First-principles data

MEAM (force field) gives Mn6Fe2Co intermetallic (Immm) a ΘD (elastic) of 377.2 K. PET-OMAD-S (machine-learned potential) gives YCuHf2N4 (yttrium copper hafnium nitride) (Cmcm) a ΘD (elastic) of 522.2 K. GGA-PBEsol gives GdSbO4 (P2/c) a ΘD (elastic) of 438.8 K. MACE-MPA-0 (machine-learned potential) gives Na5CuN2 (sodium copper nitride) (I4/mmm) a ΘD (elastic) of 337.7 K. PET-OMAD-S+D3(BJ) (machine-learned potential) predicts that Ir2Te3 (Pbcn) has a ΘD (elastic) of 274.1 K. r2SCAN meta-GGA gives Sr3Au2Sn4 (C2/m) a ΘD (elastic) of 206.0 K. GGA-PBEsol gives ordered Ta0.5Nb0.5W0.5Mo0.5 (P4mm) a ΘD (elastic) of 327.8 K. r2SCAN meta-GGA predicts that Nb2Co2SiGe (P-4m2) has a ΘD (elastic) of 523.6 K. GGA-PBEsol gives HfK2H2F4 (Amm2) a ΘD (elastic) of 352.9 K. r2SCAN meta-GGA gives In5Sn6 intermetallic (C2/m) a ΘD (elastic) of 165.1 K. GGA-PBEsol predicts that ordered Mg0.25Cd0.75Se0.75Te0.25 (P3m1) has a ΘD (elastic) of 179.6 K. MACE-MPA-0 (machine-learned potential) gives CaScMg4Cu4 intermetallic (P-1) a ΘD (elastic) of 262.0 K.